Q: What does TM give for the (100) surface of IrCuZnGa intermetallic (I-4m2) (7.6-Å-thick slab)?
A: The work function Φ is 4.49 eV.